Calculations on cubic NaLi$_{2}$Sb in Fm$\bar{3}$m, cubic with PBE0-1/3 (remark: doubtful: it includes the strain energy of another functional's geometry) yield an energy of mixing from Li3Sb and Na3Sb in the Fm-3m structure of -27.62 meV/atom.
With PET-OMat-S+D3(BJ) (machine-learned potential), we obtain for cubic Na$_{2}$LiSb in Fm$\bar{3}$m, cubic (remark: doubtful: the cell and its end members may not have kept one structure) an energy of mixing from Li3Sb and Na3Sb in the Fm-3m structure of 126.1 meV/atom.